crystal, symmetry, method, result
orthorhombic W2Mo4Co3Ru, "Amm2, no. 38", HSE06, magnetic moment 0.5 μB per atom
tetragonal GeSe (germanium selenide), "I4/m, no. 87", r2SCAN+rVV10, frequency of the lowest Γ-point optical mode (negative values denote imaginary frequencies) 29.91 cm^-1